DFT results

| formula | functional | remark | shortest adsorbate-surface Mo-Mo bond length [Å] | minimum adsorbate–surface N–Mo distance [Å] | minimum adsorbate–surface O–Mo distance [Å] | max. C-C bond length (adsorbate) [Å] | Mo–C bond length in the adsorbate [Å] | maximum Mo–H bond distance in the adsorbate [Å] |
|---|---|---|---|---|---|---|---|---|
| MoO((CH3)3CN)(ads) on Mo(110) | rev-vdW-DF2 | a ligand is bound by another atom than usual | 2.41 | 2.09 | 2.10 | 1.54 | 2.49 | 2.17 |